First-principles data

r²SCAN gives Y4As3Se in #221 a theoretical bandgap energy of 0.0 eV.
GGA-PBEsol gives Sc2AlO3(BO3) in #11 a theoretical bandgap energy of 4.5 eV.
an optimally tuned hybrid gives K4S3Cl2 in #36 a theoretical bandgap energy of 4.2 eV.
G0W0 with spin-orbit coupling gives BaAl2TeI6 in #1 a theoretical bandgap energy of 4.8 eV.
HSE predicts that Cs2HgS2 in Ibam has a theoretical bandgap energy of 2.8 eV.
GW (G₀W₀@r2SCAN) gives NaLaO2 (sodium lanthanum oxide) in #141 a theoretical bandgap energy of 5.2 eV.
r2SCAN+rVV10 gives Pb2SnF6 in #27 a theoretical bandgap energy of 3.8 eV.
an optimally tuned hybrid with spin-orbit coupling predicts that Rb2WS4 in Pnma has a theoretical bandgap energy of 3.6 eV.